Computed values

* P4/nmm SnO(001) on Fm-3m CaF2(110): r2SCAN+rVV10 work per unit area to separate the interface into two free surfaces 0.303 J m⁻², smallest cross-interface atomic separation 3.32 Å, interface dipole potential -0.0615 eV
* ZrO₂(111) (Fm3̄m)/KYS₂(0001) (R3̄m) interface: r2SCAN+rVV10 work per unit area to separate the interface into two free surfaces 0.216 J m⁻², smallest cross-interface atomic separation 2.88 Å, interface dipole potential 1.24 eV
* ZnS(110) (F4̄3m)/La₂Hf₂O₇(110) (Fd3̄m) interface: r2SCAN+rVV10 work per unit area to separate the interface into two free surfaces 0.781 J m⁻², smallest cross-interface atomic separation 1.97 Å, interface dipole potential 1.51 eV
* SrCaSi(001) (Pnma)/As₂Te₃(100) (C2/m) interface: r2SCAN+rVV10 work per unit area to separate the interface into two free surfaces 0.814 J m⁻², smallest cross-interface atomic separation 2.55 Å, interface dipole potential -1.85 eV